Within DFT-r2SCAN, the point defect Se_Ga⁰ in monoclinic GaLaSe2 (space group C2) (32-atom cell, from the pure elements) is found to have a formation energy of 1.59 eV.
A neutral Li interstitial in Hf4S3Se4Te (space group Pm) (24-atom cell, from the pure elements) was studied in PET-OMat-S (machine-learned potential) (remark: doubtful: it includes the strain energy of another functional's geometry), where its formation energy equals -1.43 eV.
Neutral vanadium on the ruthenium site in cubic RuV7 (space group Im-3m) (32-atom cell, Ru-rich) was studied in r2SCAN+SOC (remark: doubtful: it includes the strain energy of another functional's geometry), where its formation energy equals 1.51 eV.
Within rVV10, the point defect V_Se⁰ (site 1 of 4) in orthorhombic Mo2NbSe8W (space group Imm2) (24-atom cell, from the pure elements) (remark: doubtful: the cells may differ in a second way, such as a distortion that only some of them made, so their differences needn't come from the stated change) is found to have a formation energy of 2.41 eV.
Within DFT-PBEsol, a neutral F interstitial in CuCo2O4 (space group Fd-3m) (28-atom cell, from the pure elements) is found to have a formation energy of 0.40 eV.
Within optB88-vdW, the point defect V_Se⁰ in tetragonal Ag2BaInSe4 (space group I-42m) (32-atom cell, from the pure elements) (remark: doubtful: it includes the strain energy of another functional's geometry) is found to have a formation energy of 1.31 eV.
Within DFT-r2SCAN, the point defect V_Ca⁰ in tetragonal AsCaHMn (space group P4/nmm) (32-atom cell, from the pure elements) is found to have a formation energy of 4.09 eV.
Within DFT-HSE06, the point defect H_i⁰ in monoclinic AsIn5P2Sb2 (space group Cm) (30-atom cell, from the pure elements) is found to have a formation energy of 1.55 eV.